formula & case & theory & remark & enthalpy change from the free reactants at 298 K [kJ mol⁻¹] \\
\hline
reactant complex (RC) for the abstraction Ta(CH$_3$O)$_5$(g) + H(g) → Ta(CH$_3$O)$_4$(HCHO)(g) + H$_2$(g) & doublet & PBE0-D3(BJ)//ωB97X-D3(BJ) & not checked against measurements & -1.1 \\
reactant complex of the gas-phase abstraction Ru(EtCp)(dmpd) + F → Ru(cyclo[C(CH2CH2)CHCHCHCH])(dmpd) + HF & doublet; dmpd: 2,4-dimethylpentadienyl & PBE0-D3(BJ)//ωB97X-D3(BJ) & not checked against measurements & -231.7 \\
reactant complex of the gas-phase ligand exchange Ir(hfac)(CO)2 + AlCl3 → IrCl(CO)2 + Al(hfac)Cl2 & singlet; hfac: hexafluoroacetylacetonate & PW6B95-D3(BJ)//ωB97X-D3(BJ) & not checked against measurements & -57.3 \\
intermediate of the gas-phase oxidative addition Rh(MeCp) + SiHCl3 → RhH(SiCl3)(MeCp) & triplet, with both the old and the new bonds & ωB97M-V//ωB97X-D3(BJ) & not checked against measurements & -129.4 \\
gas-phase MoH(O)$_2$Br···AlH$_3$ adduct formed prior to ligand exchange to MoH$_2$(O)$_2$ and AlH$_2$Br & singlet & ωB97M-V//ωB97X-D3(BJ) & not checked against measurements & -95.5 \\
reactant complex of the gas-phase reaction MoH2Cp2 + SiF(OH)(OSiH3)2 → MoH(OSiF(OSiH3)2)Cp2 + H2 & singlet; second reactant: a molecular model of a silanol beside a fluoride; surface modeled: silica & ωB97M-V//ωB97X-D3(BJ) & not checked against measurements & -49.4 \\
the product complex of the gas-phase ligand exchange Rh(Me-amd)(CO)2 + Si2H6 → RhH(CO)2 + CH3NC(CH3)N(CH3)SiH2SiH3 & singlet; Me-amd: N,N'-dimethylacetamidinate & PW6B95-D3(BJ)//ωB97X-D3(BJ) & not checked against measurements & -43.9 \\
the reactant complex of the gas-phase abstraction Sc(Me-amd)Cp2 + CH3 → Sc(CH3NC(CH2)NCH3)Cp2 + CH4 & doublet; Me-amd: N,N'-dimethylacetamidinate & PW6B95-D3(BJ)//ωB97X-D3(BJ) & not checked against measurements & -6.6 \\
reactant complex of the gas-phase oxygen transfer Ru(CH3)Cp(CO) + N2O → RuO(CH3)Cp(CO) + N2 & singlet & ωB97M-V//ωB97X-D3(BJ) & not checked against measurements & -29.4 \\
product complex of the gas-phase ligand exchange Rh(hfac)(CO)2 + Al(CH3)2Cl → RhCl(CO)2 + Al(hfac)(CH3)2 & singlet; hfac: hexafluoroacetylacetonate & r2SCAN-D4//ωB97X-D3(BJ) & not checked against measurements & -131.6 \\
gas-phase NbF$_5$ + GeH$_2$ → Nb(GeH$_2$F)F$_4$ insertion intermediate & singlet, with both the old and the new bonds & ωB97M-V//ωB97X-D3(BJ) & not checked against measurements & -82.0 \\
the reactant complex of the gas-phase ligand exchange Mo(CH3)Cl4 + Al(CH3)3 → Mo(CH3)2Cl3 + Al(CH3)2Cl & doublet & PBE0-D3(BJ)//ωB97X-D3(BJ) & not checked against measurements & -38.4 \\
product complex of the gas-phase ligand exchange MoO2(acac)2 + SiH2I2 → MoO2(acac)I + SiH2IOC(CH3)(CHC(CH3)(O)) & singlet; acac: acetylacetonate & PBE0-D3(BJ)//ωB97X-D3(BJ) & not checked against measurements & -48.0 \\
the reactant complex of the gas-phase abstraction Al(C2H5)3 + F → Al(C2H4)(C2H5)2 + HF & doublet & r2SCAN-D4//ωB97X-D3(BJ) & not checked against measurements & -414.7 \\
intermediate of the gas-phase ligand exchange Nb((CH3)3CN)(N(CH3)2)3 + SiH2I2 → Nb((CH3)3CN)(N(CH3)2)2I + SiH2IN(CH3)2 & singlet, with both the old and the new bonds & r2SCAN-D4//ωB97X-D3(BJ) & not checked against measurements & -37.5 \\
reactant complex of the gas-phase ligand exchange NiCp(NO) + AlCl3 → NiCl(NO) + AlCpCl2 & singlet & PBE0-D3(BJ)//ωB97X-D3(BJ) & not checked against measurements; spin-contaminated & -50.5 \\
reactant complex for gas-phase oxidative addition of SiHCl3 to PtCl2(CO) to give PtH(SiCl3)Cl2(CO) & singlet state & PBE0-D3(BJ)//ωB97X-D3(BJ) & not checked against measurements & -71.7 \\
the reactant complex of the gas-phase abstraction Rh(EtCp)(CO)2 + OH → Rh(cyclo[C(CH2CH2)CHCHCHCH])(CO)2 + H2O & doublet & PW6B95-D3(BJ)//ωB97X-D3(BJ) & not checked against measurements & -72.6 \\
product complex of the vapor-phase ligand redistribution InHF$_2$ + AlH$_3$ → InH$_2$F + AlH$_2$F & singlet & PBE0-D3(BJ)//ωB97X-D3(BJ) & not checked against measurements & -338.0 \\
product complex of the gas-phase ligand exchange ReCl5 + SiH3N(CH3)2 → Re(N(CH3)2)Cl4 + SiH3Cl & triplet & ωB97M-V//ωB97X-D3(BJ) & not checked against measurements; strong spin-orbit coupling is left out & -123.9 \\
an intermediate of the gas-phase insertion MoI4 + SiF2 → Mo(SiF2I)I3 & triplet, with both the old and the new bonds, off the path & PBE0-D3(BJ)//ωB97X-D3(BJ) & not checked against measurements & -95.6 \\
the product complex of the gas-phase silylation MoH2(EtCp)2 + SiH4 → MoH2(EtCp)(SiH3) + EtCpH & singlet; EtCpH: 1-ethylcyclopentadiene & r2SCAN-D4//ωB97X-D3(BJ) & not checked against measurements & 0.4 \\
product complex of the vapor-phase ligand redistribution MoF$_6$ + In(CH$_3$)$_3$ → Mo(CH$_3$)F$_5$ + In(CH$_3$)$_2$F & singlet & r2SCAN-D4//ωB97X-D3(BJ) & not checked against measurements & -116.4 \\
encounter complex in the gas-phase protolytic reaction of W(NH$_2$)$_2$Br$_3$ with NH$_3$ yielding W(NH$_2$)$_3$Br$_2$ and HBr & doublet & PBE0-D3(BJ)//ωB97X-D3(BJ) & not checked against measurements; strong spin-orbit coupling is left out & -98.5 \\